Calculated properties

| Crystal | Case | Method | Remark | Result |
|---|---|---|---|---|
| hydroxylated α-cristobalite SiO2(101) (single silanols, 4.9 OH/nm²) | band of the bend of OH bonded to Si (mixed with the motion of the slab's own bonds; one mode per cell) at the reacting site after the step O-SiMe3* + SiH2Cl2 → O-SiH2Cl* + SiMe3Cl (earlier: SiMe3(NMe2) binds at O-H and loses NMe2 as HNMe2), A_cell = 1.6 nm² | GGA-PBEsol | such values missed their lab check in r2SCAN+rVV10; the product may have lower forms; less sure, as it couples to atoms that were held | harm. freq. 830 cm⁻¹ |
| β-Si3N4(0001) with 6.0 NH2 and 6.0 NH per nm² | band of the wag of NH2 bonded to Hf and Si (mixed with the Si-N stretch of NH2 bonded to Hf and Si; the 2nd highest in wavenumber of 3 such; one mode per cell) at the reacting site after the step N-HfCl3* + N2H4 → N-HfCl2(NHNH2)* + HCl (earlier: HfCl4 binds at N-H and loses Cl as HCl), 1.5 nm² cell | r2SCAN+rVV10 | such values missed their lab check in r2SCAN+rVV10; the product may have lower forms | harm. freq. 825 cm⁻¹ |
| Si(110) with adsorbed H covering the rest of the surface | band of the Si-H stretch of SiH bonded to three Si (2 modes per cell) beside the reacting site before the step AsH3(g) → AsH2* + H* (at two bonded surface atoms (bare Si and bare Si)), A_cell = 1.3 nm² | GGA-PBEsol | - | intensity-weighted centroid of the harmonic frequencies 2081 cm⁻¹ |
| hydroxylated monoclinic HfO2(001), with 7.6 bridging OH per nm² | gain peak (mostly the O-H stretch of weakly hydrogen-bonded OH bonded to two Hf; the lower in wavenumber of 2 such) in the infrared difference spectrum (after less before, reacting groups only, field normal to the surface, 20 cm-1 line width) of the step O-H* + (O)2HfCl2* → (O)3HfCl* + HCl (earlier: HfCl4 binds at O-H and loses Cl as HCl, then the grafted group loses Cl as HCl to another O-H; one surface proton had also moved), 1.1 nm² cell | r2SCAN+rVV10 | such values missed their lab check in r2SCAN+rVV10; the product may have lower forms | harm. freq. 3650 cm⁻¹ |